First-principles data

formula & system & functional & remark & effective correlation energy U (charge +1) [eV] & effective correlation energy U (charge 0) [eV] & effective correlation energy U (charge -1) [eV] \\
\hline
C vacancy (V_C) near the SiO$_{2}$/4H-SiC(1-100) interface & 3.8 Å inside the 4H-SiC as measured from interface 2, site with 4 bonds to Si & TASK & one site in one model; the same calculation in HSE06 missed its lab check & 0.12 & 1.29 & -0.24 \\